{"compound": "Al₃Ga₂InN₅P", "space_group": "No. 8", "method": "PET-MAD-S 1.6 (machine-learned potential)", "average volume per atom [Å^3/atom]": 12.9}
{"compound": "rutile O₂Ti (100) surface", "system": "t_film = 11.5 Å", "method": "PBE+U", "remark": "doubtful: it includes the strain energy of another functional's geometry", "E_surf [J m-2]": 0.80, "experiment": "O2Ti (rutile, P42/mnm): mean surface energy 2.2 J/m² (calorimetry)"}
{"compound": "Co₃Ge₂SiTi₃", "space_group": "No. 143", "system": "gallium substituting for germanium (GaGe) (next to 6 Co and 3 Ti), 1-in-6 replacement", "method": "rSCAN", "electronic DOS in a window of about ±0.4 eV centered on the Fermi energy [states/eV per atom]": 0.682}
{"compound": "Ge₄SiSn", "space_group": "No. 156", "system": "nitrogen substituting for germanium (NGe) (site 7 of 8), 1-in-24 replacement", "method": "PBE", "cell length a [Å]": 4.120, "c lattice constant [Å]": 20.10, "⟨d⟩ from the doped site to its 4 NNs [Å]": 2.143, "relative change in volume per atom [%]": -2.362}